Simulation summary

Ni3 Si1 (Pm-3m), Cl bound to the Si vacancy, chlorine with 12 Ni in its first coordination shell
functional: r2SCAN
shortest Cl-Ni interatomic distance: 2.54 angstrom
d(Cl–V_Si) with the vacancy at the nearest ideal Si site: 0.00 angstrom